Computed values

Al₃BN₄ (P6₃mc); rev-vdW-DF2 (remark: doubtful: it includes the strain energy of another functional's geometry); ΔH_mix relative to AlN (P63mc) and BN (P63mc) 170.9 meV atom⁻¹